r²SCAN gives BaCdPbP2 [R-3m] a density ρ of 6.10 g/cm³ and a cohesive energy Ec of 3.23 eV atom⁻¹.